Computed values

hexagonal Co₂AsI (11-20) (P-6m2), slab thickness = 9.0 Å by BLYP (remark: doubtful: it includes the strain energy of another functional's geometry) -> E_surf 0.03 J m⁻²
TaW3Se4Te4 (P3m1), Sb substituting for Te (site 2 of 4), 1 in 12 by rVV10 -> substitutional energy 1.09 eV